Simulation summary

An O atom (bonded to 2 Ga and 1 Zn at 1.77 to 1.94 Å) in a-InGaZnO4 (low density, 5.24 g/cc) (quenched sample no. 1, free of defects) was studied in LAK on r2SCAN geometries (remark: such values missed their lab check; a learned potential made the glass), where its ¹⁷O NMR quadrupolar coupling parameter C_Q equals 4.37 MHz.
The Na interstitial in α-quartz silicon dioxide (space group P3221) (N↑ − N↓ equivalent to 0 μB at q = +1 and 1 μB at q = 0) was studied in DD-r2SCAN (remark: one charge is never the lowest (negative U); from an extrapolated curve; such values missed their lab check), where its relaxation energy in charge state 0, from the equilibrium geometry of charge state +1 equals 3.55 eV.